Calculations on C6H18Si2S (C2/c) with HSE06+D3 yield a mean distance between the sulfur site and the 2 closest atoms of 2.156 Å.